Calculated properties

When Hf$_{0.5}$Zr$_{0.5}$O$_2$ (polar orthorhombic Pca2₁) doped with Mg on 6.25% of the cation sublattice and charge-balanced by vacancies on 3.12% of O sites ((001) film at -2% biaxial strain, one quasi-random Hf15Zr15Mg2O62 cell, single domain, axis 1 the long one and 3 along the polarization as counted from fluorite) is calculated with DFT (r2SCAN) (remark: not checked against measurements), the C$_{11}$ is 383 GPa, the C$_{22}$ is 402 GPa, the C$_{33}$ is 420 GPa, the C$_{23}$ is 151 GPa, the C$_{13}$ is 114 GPa and the C$_{12}$ is 181 GPa.
We ran DFT (LDA) on HfO$_2$ (polar orthorhombic Pca2₁) doped with Al on 12.5% of the cation sublattice and charge-balanced by vacancies on 3.12% of O sites ((001) film at -2% biaxial strain, one quasi-random Hf28Al4O62 cell, single domain, axis 1 the long one and 3 along the polarization as counted from fluorite) (remark: not checked against measurements; a more distorted form of the stress-free polar phase is lower) and found that its C$_{11}$ is 360 GPa, its C$_{22}$ is 388 GPa, its C$_{33}$ is 388 GPa, its C$_{23}$ is 133 GPa, its C$_{13}$ is 98 GPa and its C$_{12}$ is 166 GPa.
When wurtzite Al0.75Sc0.25N with Mg on 8.33% of the cation sites and Si on 8.33% of the cation sites (stress-free, one quasi-random Al28Sc12Si4Mg4N48 cell, single domain) is calculated with DFT (PBEsol) (remark: not checked against measurements), the C$_{11}$ is 299 GPa, the C$_{12}$ is 142 GPa, the C$_{13}$ is 124 GPa, the C$_{33}$ is 214 GPa and the C$_{44}$ is 96 GPa.
When Y-doped wurtzite ZnO with Y on 8.33% of cation sites and charge-compensating vacancies on 4.17% of cation sites (stress-free, one quasi-random Zn42Y4O48 cell, single domain) is calculated with hybrid DFT (HSE06) (remark: not checked against measurements), the C$_{11}$ is 173 GPa, the C$_{12}$ is 97 GPa, the C$_{13}$ is 82 GPa, the C$_{33}$ is 152 GPa and the C$_{44}$ is 38 GPa.
We ran DFT (r2SCAN) on Sc,Cl-codoped polar orthorhombic ZrO$_2$ (Pca2₁) with Sc on 3.12% of cation sites and Cl on 1.56% of anion sites (stress-free, one quasi-random Zr31ScO63Cl cell, single domain, axis 1 the long one and 3 along the polarization as counted from fluorite) (remark: not checked against measurements) and found that its C$_{11}$ is 340 GPa, its C$_{22}$ is 372 GPa, its C$_{33}$ is 363 GPa, its C$_{23}$ is 119 GPa, its C$_{13}$ is 92 GPa and its C$_{12}$ is 128 GPa.
When wurtzite Ga$_{0.75}$Sc$_{0.25}$N alloyed with Al at 50% of the cation sites (stress-free, one quasi-random Al24Sc12Ga12N48 cell, single domain) is calculated with DFT (r2SCAN) (remark: not checked against measurements), the C$_{11}$ is 320 GPa, the C$_{12}$ is 144 GPa, the C$_{13}$ is 123 GPa, the C$_{33}$ is 260 GPa and the C$_{44}$ is 96 GPa.
When ZrO$_2$ (polar orthorhombic Pca2₁) doped with Co on 6.25% of the cation sublattice and charge-balanced by vacancies on 3.12% of O sites (stress-free, one quasi-random Zr30Co2O62 cell, single domain, axis 1 the long one and 3 along the polarization as counted from fluorite) is calculated with DFT (r2SCAN) (remark: not checked against measurements), the C$_{11}$ is 310 GPa, the C$_{22}$ is 355 GPa, the C$_{33}$ is 367 GPa, the C$_{23}$ is 121 GPa, the C$_{13}$ is 96 GPa and the C$_{12}$ is 118 GPa.
We ran r2SCAN+rVV10 on calcium- and titanium-codoped wurtzite AlN, with 8.33% and 8.33% of cation sites occupied, respectively ((0001) film at +1% biaxial strain, one quasi-random Al40Ca4Ti4N48 cell, single domain) (remark: not checked against measurements) and found that its C$_{11}$ is 325 GPa, its C$_{12}$ is 130 GPa, its C$_{13}$ is 115 GPa, its C$_{33}$ is 273 GPa and its C$_{44}$ is 107 GPa.